{"formula": "freestanding (101)-oriented HfO₂ thin film 8 cation layers thick, cut from the ferroelectric orthorhombic Pca2_1 phase", "case": "polar axis c, at -1.5% biaxial strain, bare, faces named by its polarization as cut", "xc": "one-shot HSE06 on r2SCAN+rVV10 orbitals and geometries", "remark": "not checked against measurements; the film left that phase as it relaxed, and what it became depends on the search; the k-mesh can miss a band edge", "surface ionization energy at the positive end of the polarization [eV]": 7.68, "ionisation energy at the polarisation's negative face [eV]": 7.68, "electron affinity χ of the positively poled surface [eV]": 2.07, "E_vac − E_CBM at the negative polar face [eV]": 2.07, "computed VBM–CBM gap (counting any surface states) [eV]": 5.61}
{"formula": "a free-standing (011) film of 8 cation layers cut from monoclinic (P21/c) Hf0.5Zr0.5O2", "case": "Hf and Zr in alternate planes, 2×1 cell, bare", "xc": "r2SCAN+rVV10", "remark": "not checked against measurements; the k-mesh can miss a band edge", "ionization energy averaged over both surfaces [eV]": 6.29, "electron affinity averaged over both surfaces [eV]": 2.09, "computed VBM–CBM gap (counting any surface states) [eV]": 4.21}
{"formula": "freestanding ZrO₂ membrane with (001) faces and 4 cation layers, derived from the monoclinic P21/c polymorph", "case": "in-plane lattice relaxed, with areas as cut, bare", "xc": "HSE06 on r2SCAN+rVV10 geometries", "remark": "not checked against measurements; the film left that phase as it relaxed, and what it became depends on the search; the k-mesh can miss a band edge", "ionization energy averaged over both surfaces [eV]": 9.13, "electron affinity averaged over both surfaces [eV]": 3.28, "computed VBM–CBM gap (counting any surface states) [eV]": 5.85}
{"formula": "free-standing (100)-cut membrane of rutile-structured TiO₂ (P42/mnm) comprising 6 cationic layers", "case": "bare", "xc": "HSE06 on r2SCAN+rVV10 geometries", "remark": "not checked against measurements; the k-mesh can miss a band edge", "ionization energy averaged over both surfaces [eV]": 8.65, "electron affinity averaged over both surfaces [eV]": 4.90, "computed VBM–CBM gap (counting any surface states) [eV]": 3.75}
{"formula": "free-standing (100)-cut slab of CaF₂-type CeO₂ (Fm-3m) containing 3 cation planes", "case": "bare", "xc": "r2SCAN+rVV10", "remark": "not checked against measurements; the k-mesh can miss a band edge", "ionization energy averaged over both surfaces [eV]": 7.07, "electron affinity averaged over both surfaces [eV]": 5.17, "computed VBM–CBM gap (counting any surface states) [eV]": 1.90}
{"formula": "freestanding (001)-oriented ZrO₂ thin film 6 cation layers thick, cut from the ferroelectric orthorhombic Pca2_1 phase", "case": "polar axis c, 1×2 cell, with 2 × (OH⁻ added on the positive face and H⁺ added on the negative face), doped with 1 Sr for Zr and 1 O vacancy per 53 Å² cell, dopants in the outermost cation layer at the polarization's negative face", "xc": "r2SCAN+rVV10", "remark": "not checked against measurements; sensitive to the arrangement of H; the k-mesh can miss a band edge", "surface ionization energy at the positive end of the polarization [eV]": 6.67, "ionisation energy at the polarisation's negative face [eV]": 6.52, "electron affinity χ of the positively poled surface [eV]": 2.66, "E_vac − E_CBM at the negative polar face [eV]": 2.51, "computed VBM–CBM gap (counting any surface states) [eV]": 4.01}
{"formula": "a free-standing (001) film of 5 cation layers cut from rutile (P42/mnm) SnO2", "case": "bare", "xc": "HSE06 on r2SCAN+rVV10 geometries", "remark": "this method missed its lab check; the k-mesh can miss a band edge", "ionisation potential from the bulk valence band maximum averaged over the two faces [eV]": 7.52}